clean TiN(100), ordered monolayer of the carboxylic acid C13H26O2 (R-COOH → RCOO* + ½ H2, R = dodecyl), 3.74 molecules per nm², 1 per cell by rev-vdW-DF2 (remark: this kind of calculation missed its lab check; such changes were mostly too negative) → change in work function on coating 0.16 eV
bare Ta(110), ordered monolayer of the carboxylic acid C13H26O2 (R-COOH → RCOO* + ½ H2, R = dodecyl), 5.21 molecules per nm², 2 per cell by BEEF-vdW on rev-vdW-DF2 geometries (remark: this kind of calculation missed its lab check; such changes were mostly too negative; a carboxylate has bent over, and binds through its carbon too) → change in work function on coating -1.69 eV